At the HSE06 hybrid DFT level, a Mg-on-Si substitution (Mg(Si)) in 4H-SiC (at the k site of Si, total magnetic moment 3 μ_B for q = +1 and 2 μ_B for q = 0) (remark: such barriers missed their lab check, and real ones can be far lower) shows a classical thermal barrier for hole capture from the 1D configuration-coordinate model, starting charge state 0 of 0.00 eV and a ΔE_b for h⁺ capture (Marcus), initial charge state 0 of 0.00 eV.
According to detailed balance with unit sticking on optB88-vdW//rev-vdW-DF2, SiF2 on Ni/Si-terminated NiSi(111) (remark: the same calculation in rev-vdW-DF2 missed its lab check on binding energies; some starts fell apart, so it may be short-lived) has a log10 k_des (s⁻¹) at 200 °C of -4.3, a log10 k_des (s⁻¹) at 300 °C of -0.6 and a log10 k_des (s⁻¹) at 400 °C of 1.9.
At the TASK on r2SCAN geometries level, SiGe (F-43m) at 6.25% Tl occupancy of the Ge site (1.5×10²¹ Tl atoms per cm³) (ordered alloy phase, periodic dopants in the neutral charge state, undoped r2SCAN lattice vectors, spin-orbit effects omitted) (remark: not checked against measurements) shows a p/N_A of 1.
At the r2SCAN meta-GGA level, aluminum at the Mo(110)//bcc Ta(110) coincidence interphase boundary (areal solute density 1/0.63 nm⁻², commensurate 9:8 surface cells, θ = 19.5°, ε(Ta) = 1.1%, 1.1%) (remark: this method missed its lab check; an idealized interface, with no sites tried inside the Ta; an atom of the conductor has entered the other material) shows a free-surface minus interface segregation energy per solute atom (Rice-Wang, negative = embrittling), with the solute on the Mo fracture surface of -0.91 eV and a change in work of separation per unit area (solute on the Mo fracture surface) of -0.23 J m-2.
According to r2SCAN-D4//ωB97X-D3(BJ), the gas-phase dissociative ionization e⁻ + GeHI2 → GeI2 + H⁺ + 2 e⁻ (remark: not checked against measurements) has a 0 K thermochemical limit for the reaction of 15.19 eV.
According to HSE06 hybrid DFT, a Si dangling bond (backed by three Si, a model of the Pb1 centre) with added NH2 near the interface of Si4O5N2 on Si(001) (1.1 Å into the Si from interface 2) (remark: one site in one model) has a net spin magnetic moment in charge state 0 of 0.00 μB.
At the r2SCAN+rVV10 level, one Mg atom on free-standing monolayer 1T-HfS2 with two S vacancies, one in each face and as close as they can be (remark: not checked against measurements) shows a barrier to cross the sheet from its landing position of 2.08 eV.
According to r2SCAN meta-GGA, slip by 1/6[11-2] on (111) in Cu (space group No. 225) (3% tensile strain normal to the plane, including the work done against the constant normal stress) has a magnitude of the slip vector of 1.460 Å.
According to TASK, near-interface Ge_Ga plus H in an a-Al2O3/a-InGa3Zn2O8 stack (within non-crystalline InGa3Zn2O8, 2.1 Å from interface no. 1) (remark: one site in one model; shallow levels aren't counted; includes a wider rearrangement of the stack) has a stable charge state at the a-InGa3Zn2O8 VBM of 2 e and a stable charge state with the Fermi level at the conduction band minimum of a-InGa3Zn2O8 of 0.00 e.
At the HSE06 (partly with r2SCAN force constants) + T-matrix and Boltzmann transport level, a F-on-As substitution (F(As)) in InAs (charge state 0, off-center F resembling a vacancy-interstitial pair, defect density 1e20 cm⁻³) (remark: the same calculation in r2SCAN missed its lab check; rough, as a distortion around the defect is nearly unstable) shows a suppression of the phonon thermal conductivity at 300 K of 62 % and an additional thermal resistivity at 300 K of 61 m K/kW.
According to HSE06 hybrid DFT, Ni on C's site in C (space group Fd-3m) (remark: less sure for a partly filled d or f shell; a charge may not be stable; the host's gap may be too narrow; this method missed its lab check) has a (2+/+) double donor level above the valence band of 0.29 eV and a (2+/+) double donor level below the conduction band of 5.00 eV.
At the HSE06 hybrid DFT level, a Ge-on-Hf substitution (Ge(Hf)) in HfZrO4 (space group No. 7) (chemically ordered alloy, most stable configuration at every charge state) (remark: not checked against measurements) shows a trace of the relaxation volume tensor for q = -2, E_F at the VBM of 9.5 Å3, a relaxation volume ΔV_rel of the -2 charge state, Fermi energy at the conduction band edge of 6.1 Å3, a sensitivity of the defect formation energy to biaxial tensile strain in the (001) plane, charge state -2, electron chemical potential at the VBM of -188 meV/% and a strain sensitivity of the charged-state formation energy at the VBM, q = -2, uniaxial tensile stress along [100], signed per unit tensile strain of -15 meV/%.